Calculated properties

formula & system & functional & remark & Mn dopant magnetic moment [μB] \\
\hline
Mn-decorated (20$\bar{2}$1)[1$\bar{2}$10] symmetric tilt grain boundary in hcp Ru & dopant on Ru site, 1.39 dopant atoms/nm² & DFT-LDA & - & 2.64 \\
Mn substituting for Al at the Σ9 (221)[1-10] symmetric tilt grain boundary in CsCl-type NiAl & 1.35 solute atoms per nm² & DFT (PBEsol) & a lower structure may exist & 3.23 \\
Mn-doped Σ5 (310)[001] symmetric tilt grain boundary in fcc Ir & dopant on Ir site, 1.07 dopant atoms/nm² & DFT-LDA & - & 3.36 \\